DFT results

Within r2SCAN meta-GGA, CoCuAl2 (P4/mmm, tetragonal) (constrained to the TiCuAl2 lattice) is found to have a magnetization M of 0.3 μB/atom.
GaBP2 (P-4m2, tetragonal) was studied in optPBE-vdW, where its average electron effective mass equals 0.26 m₀.
PbBrI (R-3m) (at 2 GPa) was studied in HSE06+D3, where its cell length a equals 4.422 Å, its cell length c equals 38.18 Å, its calculated density equals 6.381 g/cm^3, its mean NN distance equals 3.100 Å, its shortest center-to-vertex distance in the I coordination polyhedron equals 3.183 Å and its longest I bond length in the first coordination shell equals 3.183 Å.
Within r2SCAN meta-GGA, Ge2CdS2Te (P3m1, trigonal) is found to have a frequency of the lowest Γ-point optical mode (negative values denote imaginary frequencies) of 30.48 cm⁻¹.
W3VC2N2 (R-3m, rhombohedral) was studied in DFT-LDA, where its electronic DOS in a window of about ±0.2 eV centered on the Fermi energy equals 0.615 states/eV per atom.
Within HSE06 hybrid DFT, CaTl2Br4 (C2/m, monoclinic) is found to have a calculated minimum vertical band gap of 4.339 eV.
Within Hartree-Fock, In2Ga2PSb3 (P3m1) is found to have a volume of 31 Å³/atom.
NbP2 (niobium diphosphide) (C2/m, monoclinic) was studied in BLYP (remark: without LO-TO splitting), where its maximum zone-center phonon frequency (no LO-TO splitting) equals 407 cm⁻¹.